r2SCAN meta-GGA run on Cd3S2Te (I-4m2) finished: calculated minimum direct band gap = 0.988 eV
PBEsol+DMFT run on trigonal KScMnCl6 (P312) finished: max. long-lived d moment (PM state) = 4.873 μ_B, largest instantaneous d-shell magnetic moment = 4.886 μ_B
HSE06 hybrid DFT run on orthorhombic PbSi3CGe3 (Amm2) finished: calculated band gap Eg = 0.0 eV
r2SCAN meta-GGA run on rhombohedral Ge3Sn6C (R3m) finished: mean density of states in a window of roughly ±0.2 eV centred on EF = 0.131 states/eV per atom
HSE06 hybrid DFT run on Heusler MnCo2Si, under biaxial strain of -1% in the (001) plane finished: calculated band gap Eg = 0.0 eV; vs expt.: unstrained MnCo2Si (full-Heusler, Fm-3m): band gap = 0 eV (metallic, no gap)
SG4 run on tetragonal CaLu2SbN (P4/mmm) finished: mean density of states in a window of roughly ±0.2 eV centred on EF = 0.741 states/eV per atom
TM run on cubic HfNiZn2 (F-43m), lattice parameters set to HfPdZn2 values finished: mean density of states in a window of roughly ±0.2 eV centred on EF = 0.479 states/eV per atom, average band velocity magnitude at EF = 3.884 10⁵ m/s, largest on-site spin moment = 0.000 μ_B
MS0 run on tetragonal BeCdGeO4 (I-4) finished: formation energy per atom = -2.0 eV atom⁻¹
PET-OMat-S (machine-learned potential) run on tetragonal SrAgIrGe2 (I-4m2) finished: elastic stiffness constant C44 = 39.76 GPa, Voigt-Reuss-Hill Poisson ratio ν_VRH = 0.319, longitudinal sound speed in the polycrystalline material = 3.651 km/s, aggregate shear-wave velocity VS = 1.881 km/s, ΘD (elastic) = 228.5 K
PET-OMat-S (machine-learned potential) run on monoclinic In3Se2S2 (C2/m) finished: lowest optical phonon frequency at Γ (imaginary shown as negative) = 49.04 cm^-1
DFT (PBEsol) run on orthorhombic LaZrC (Pmmn) finished: bulk modulus B0 = 50 GPa
r2SCAN meta-GGA run on cubic MgTiRuIr (F-43m) finished: formation energy per atom = -0.6 eV atom⁻¹